We ran SevenNet-l3i5+D3(BJ) (machine-learned potential) on RbCsF2 [P4/mmm, tetragonal] and found that its lowest optical phonon at the zone centre (negative if imaginary) is -35.60 cm⁻¹.